Calculations on TaMo6 in R-3m with MACE-MPA-0 (machine-learned potential) yield a V/N of 16.0 Å^3/atom.